Computed values

NbW3Se5Te3 (space group Cm) by r²SCAN-L -> density of states within about 0.4 eV of the Fermi level 0.433 states/eV per atom